Within r2SCAN+rVV10, P21/m MoTe2 (001) on a P63mc AlN (0001)A substrate (remark: this method failed a lab check: work of separation) is found to have a work of separation of 1.06 J/m². Fm-3m Pt (110) on an I-4 Hg2GeSe4 (001) substrate, fit 2 was studied in r2SCAN+rVV10, where its shortest distance across equals 2.35 Å and its interface dipole equals 0.567 eV. Within r2SCAN+rVV10, Pm-3m SrHg (110) on an I4/mmm Ba2ZnN2 (001) substrate (remark: this method failed a lab check: work of separation) is found to have a work of separation of 0.696 J/m². Within HSE06 with r2SCAN's spin-orbit shift, 1L-MoTeSe/1L-WTe2 is found to have a computed lower sheet's gap of 1.14 eV and a computed upper sheet's gap of 1.59 eV. Within r2SCAN+rVV10, F-43m TaRuSb (110) on an I-42d CuGaS2 (110) substrate is found to have a work of separation of 1.58 J/m², a shortest distance across of 2.41 Å and an interface dipole of -0.849 eV. Pm-3m YMg(110) on Fd-3m Ca2Nb2O7(110) was studied in r2SCAN+rVV10 (remark: this method failed a lab check: work of separation), where its work of separation equals 2.13 J/m². Within r2SCAN+rVV10, I4/mmm NbGa3 (001) on a P-421m BaTe3 (001) substrate (remark: this method failed a lab check: work of separation) is found to have a work of separation of 1.35 J/m². MnNi3Ge2 [P21/m] was studied in DFT-r2SCAN, where its shear modulus equals 38 GPa and its Young's modulus equals 104 GPa. Within r2SCAN+rVV10, Cu6InGe [P-6m2] is found to have a net moment of 0.00 μB/atom. Fm-3m Au(110) on R-3 ZnPtF6(12-32) was studied in r2SCAN+rVV10 with HSE06 band edges (remark: this method failed a lab check: a barrier's change between two metals on one substrate), where its electron barrier equals 0.705 eV and its hole barrier equals 3.56 eV. P6/mmm HfB2(0001) on P63mc AlN(0001)A was studied in r2SCAN+rVV10 with HSE06 band edges (remark: this method failed a lab check: a barrier's change between two metals on one substrate), where its electron barrier equals 2.70 eV and its hole barrier equals 2.95 eV. the Fm-3m KCl (100)/Pmn21 Cu2ZnSiS4 (010) heterojunction was studied in r2SCAN+rVV10 with HSE06 band edges, where its valence offset (film less substrate) equals -2.20 eV and its conduction offset (film less substrate) equals 1.69 eV. Within r2SCAN+rVV10, Fm-3m Pt(110) on P21/c SrNb2O6(010), fit 2 is found to have a shortest distance across of 1.98 Å and an interface dipole of 0.955 eV. Pmc21 InGaN2(010) [wurtzite (10-10)] on Ia-3 Ho2O3(100) was studied in r2SCAN+rVV10, where its work of separation equals 1.28 J/m², its shortest distance across equals 2.09 Å and its interface dipole equals -0.922 eV. a film of a-Sr0.5Ta0.5O1.5N0.17 on 4H-SiC was studied in r2SCAN with hybrid band edges (remark: a learned potential made the glass), where its hole barrier equals 2.49 eV. Fm-3m Co (110) on a R-3m SrZrN2 (10-14) substrate, fit 2 was studied in r2SCAN+rVV10, where its shortest distance across equals 1.89 Å and its interface dipole equals 2.45 eV. Within r2SCAN+rVV10 with HSE06 band edges, the Pn-3m Cu2O (110)/Fddd Sc2Te3 (001) heterojunction is found to have a valence offset (film less substrate) of -0.769 eV and a conduction offset (film less substrate) of 0.854 eV. the junction between InP and GaPSb (62.5% Sb) on a (001) In0.8125Al0.1875P substrate was studied in HSE06+SOC, where its electron barrier from the first layer into the second equals 0.484 eV, its hole barrier from the first layer into the second equals -0.822 eV, its computed first layer's gap equals 1.41 eV and its computed second layer's gap equals 1.07 eV. the P42/mnm SnO2 (100)/R-3m KHoS2 (10-11) heterojunction was studied in r2SCAN+rVV10 with HSE06 band edges (remark: 4f levels left out), where its valence offset (film less substrate) equals -2.49 eV and its conduction offset (film less substrate) equals -2.81 eV. the F-43m LiAlSi (100)/I4/mmm Ca4P2O (101) heterojunction was studied in r2SCAN+rVV10 with HSE06 band edges, where its valence offset (film less substrate) equals 1.06 eV and its conduction offset (film less substrate) equals -0.510 eV. the Fm-3m PbTe (100)/F-43m CdTe (100) heterojunction was studied in r2SCAN+rVV10 with HSE06 band edges, where its valence offset (film less substrate) equals 0.0806 eV and its conduction offset (film less substrate) equals -0.825 eV. Experimentally, the interface of PbTe with CdTe has a valence band offset of 0.135 eV (in size, (111) face, PbTe on CdTe(111)B, photoemission) and a conduction band offset of 1.145 eV (in size, (111) face, PbTe on CdTe(111)B, photoemission). Within r2SCAN+rVV10, P2/c InTaO4(010) on Ibam Ba2ZnSb2(010) is found to have a work of separation of 1.42 J/m², a shortest distance across of 2.63 Å and an interface dipole of 1.71 eV. a film of Pm-3n Nb3Te (110) on C2/c Ta2O5 (100) was studied in r2SCAN+rVV10 with HSE06 band edges (remark: this method failed a lab check: a barrier's change between two metals on one substrate), where its electron barrier equals 0.312 eV and its hole barrier equals 4.37 eV. Im-3m Li (110) on a P4/mmm MnIr (110) substrate was studied in r2SCAN+rVV10, where its work of separation equals 2.57 J/m², its shortest distance across equals 2.55 Å and its contact potential equals -1.75 eV.